First-principles data

- Tl2CdGeSe4 [I-42m], (001) surface, 10.0 Å film: r²SCAN mean distance to the nearest neighbour 2.640 Å, distance between the film's outermost nuclei 9.512 Å, shortest distance between two atoms 2.328 Å
- W2IrPt [P4/mmm]: r²SCAN lattice constant a 2.736 Å, lattice constant c 8.056 Å, density 20.79 g/cm³, mean distance to the nearest neighbour 2.736 Å, shortest distance between two atoms 2.736 Å
- BaMgAg [Fmmm]: GGA-PBEsol volume 30 Å³/atom
- Sr<sub>2</sub>TcO<sub>4</sub> [I4/mmm], (001) slab, 12.8 Å slab: HLE17 density of states within about 0.2 eV of the Fermi level 0.386 states/eV per atom
- Nb<sub>4</sub>W<sub>3</sub> [Cm], (010) slab, 4.8 Å slab: r²SCAN mean distance to the nearest neighbour 2.587 Å, distance between the film's outermost nuclei 3.151 Å, shortest distance between two atoms 2.447 Å
- BaSr<sub>4</sub>Ca [Amm2]: PET-OMAD-S (machine-learned potential) shear modulus (Hill average) 6.00 GPa, Young's modulus (Hill average) 15.35 GPa, highest zone-centre vibration of the computed cell 108.5 cm⁻¹, energy of mixing from Ba5Ca and Sr5Ca in the P-62m structure 4.251 meV/atom, Poisson's ratio (Hill average) 0.279, longitudinal speed of sound in a polycrystal 2.617 km/s
- HfTeHI [R3m], neutral I-site vacancy (V<sub>I</sub>), 28-atom simulation cell, with respect to the elemental phases: LDA (remark: doubtful: it includes the strain energy of another functional's geometry) formation energy 3.4 eV
- Ba2SrCu3As3 [R32]: HSE transverse speed of sound in a polycrystal 2.531 km/s, elastic Debye temperature 287.3 K
- Sr<sub>2</sub>Ta<sub>5</sub>O<sub>9</sub> [P4/mmm], neutral Ta-site vacancy (V<sub>Ta</sub>) (6-fold site), 32-atom simulation cell, with respect to the elemental phases: SevenNet-l3i5 (machine-learned potential) formation energy 1.8 eV
- CaFeO<sub>2</sub>Cl [C2/m], Ag substitutional on Ca (Ag<sub>Ca</sub>), 1-in-6 replacement: PBEsol+DMFT (remark: not the ground state) largest lasting moment of a d shell in the paramagnet 4.680 μB, largest instantaneous moment of a d shell 4.709 μB
- PS2 [P-3m1]: r2SCAN+rVV10 density of states within about 0.4 eV of the Fermi level 0.345 states/eV per atom
- Sc<sub>3</sub>AsTe [P2<sub>1</sub>/m]: r²SCAN density of states within about 0.2 eV of the Fermi level 0.751 states/eV per atom
- PtAg<sub>5</sub> [P4/mmm], (110) slab, 4.0 Å slab: r2SCAN+SOC work function 4.7 eV
- epsilon-Fe<sub>5</sub>Al<sub>8</sub>, Pd substitutional on Al (Pd<sub>Al</sub>) (12-fold site), 1-in-16 replacement: LDA (remark: doubtful) net spin moment of the cell 14.39 μB
- V3Cr5 [P4/mmm], neutral Cr vacancy (next to 9 Cr and 5 V), 32-atom cell: HSE12s density of states within about 0.4 eV of the Fermi level 0.645 states/eV per atom
- ZnO [F-43m], Ag substitutional on Zn (Ag<sub>Zn</sub>), 1-in-16 replacement: WC computed widest gap near the Fermi level 0.513 eV, computed gap between filled and empty levels 0.000 eV [measured: undoped ZnO (zinc blende, F-43m): band gap = 3.27 eV]